We ran hybrid DFT (HSE06) on rhombohedral Rb4CdAs2 (space group R-3m) (at the lattice parameters of K4CdAs2) and found that its elastic Debye temperature θD is 141.4 K.
We ran DFT (PBEsol) on rhombohedral Au3TaS3Te (space group R3m) and found that its heat of formation is -0.33 eV atom⁻¹.
When tetragonal Ti2WMn3 (space group P4/mmm) is calculated with DFT (PBEsol), the polycrystalline transverse sound velocity is 3.224 km/s and the elastic Debye temperature θD is 458.8 K.
When C15Bi2O15W3 (space group P-1) (at 2 GPa) is calculated with rVV10 (remark: doubtful: the cell isn't fully relaxed), the softest optical mode frequency at q = 0 (negative if unstable) is 18.20 cm⁻¹.
When trigonal Ti6O (space group P-31m) (ε_[0001] = +2%, uniaxial) is calculated with DFT (r2SCAN), the average Poisson strain is -0.431 %.
We ran DFT (r2SCAN) on tetragonal Rb2CaMgBi2 (space group P-4m2) and found that its average volume per atom is 39.3 A^3/atom.
We ran DFT (LDA) on ZrTaC2 (space group P-3m1) and found that its calculated energy gap is 0.00 eV.
We ran DFT (PBEsol) on U2SbN2 (space group P-3m1) and found that its bulk modulus B is 139 GPa.